Within rev-vdW-DF2, the loss of one H atom from adsorbed CCHO to the Mo(111) surface, leaving CCO* and H* (remark: this method missed its lab check) is found to have a forward activation barrier from the adsorbed reactant of 0.60 eV.

Within optB88-vdW//rev-vdW-DF2, the elementary step NH₃* → NH₂* + H* on O-covered Ru(101̄5) with 8.9 preadsorbed O atoms per nm² (1.35 nm² cell) (remark: the same calculation in rev-vdW-DF2 missed its lab check on clean surfaces' barriers; the layer rearranges into a higher form than its reference, and a lower one may exist; the barrier may be too high, as the path starts above the reactants' lowest state; the search may have missed a lower arrangement of the layer) is found to have a forward activation barrier from the adsorbed reactant of 1.72 eV and an ETS − E(separately adsorbed products) of 1.06 eV.

splitting of surface-bound Ir(C₂H₄)₂(acac) into Ir(C₂H₄)₂* and acac* at Ir(111) (acac: acetylacetonate) was studied in rev-vdW-DF2 (remark: this method missed its lab check; it probably has a faster way to split; DFT didn't follow the whole path), where its forward activation barrier from the adsorbed reactant equals 0.44 eV and its apparent activation energy relative to the gas-phase reactant equals -2.04 eV.

Within rev-vdW-DF2, the loss of one H atom from adsorbed CH₃CH(CH₃)OH to the Rh(111) surface, leaving CH₃CH(CH₃)O* and H* (remark: this method missed its lab check) is found to have a forward activation barrier from the adsorbed reactant of 0.79 eV and an apparent activation energy relative to the gas-phase reactant of -0.03 eV.